Simulation summary

crystal & system & theory & V/N$_{cation}$ at the transition state [Å^3] & calculated band gap (at the transition state) [eV] \\
\hline
polar Pca2₁ orthorhombic HfO$_2$ & (011) epitaxial film, -1% biaxial strain, polarization reversal of 32 formula units along the lowest path found without constraints & r2SCAN+rVV10 & 33.19 & 5.0 \\